Computed values

K2YO6I [Fm-3m] (+1% biaxial strain in the (001) plane) was studied in MACE-MPA-0 (machine-learned potential), where its energy relative to the unstrained cell equals 2.246 meV/atom and its mean in-plane stress, positive in tension equals 2.399 GPa.